| formula | space group | method | calculated min. direct gap [eV] | lab value |
|---|---|---|---|---|
| monoclinic indium gallium aluminum nitride In2GaAl3N6 | Cm | HSE06@PBE | 2.868 | - |
| Zn3P2 | Ia-3 | HSE06@PBE | 1.028 | Zn3P2 (P42/nmc): band gap = 1.5 eV |